crystal & case & functional & remark & result \\
\hline
Co(Me-amd)2 adsorbed on Si-terminated CoSi2(111) precovered with 6.1 Co per nm² & 1.49 nm² cell, Me-amd: N,N'-dimethylacetamidinate & rev-vdW-DF2 & - & d_max(C-C) within the adsorbate 1.50 angstrom \\
Hf(HCl)Cp(NH)Cl adsorbed on Hf/N-terminated HfN(100) & - & rev-vdW-DF2 & some starts fell apart, so it may be short-lived & d_max(C-C) within the adsorbate 1.57 angstrom; d_max(Hf-Cl) within the adsorbate 3.01 angstrom; chlorine–hydrogen bond length in the adsorbate 1.31 angstrom; hafnium–nitrogen bond length in the adsorbate 1.99 angstrom \\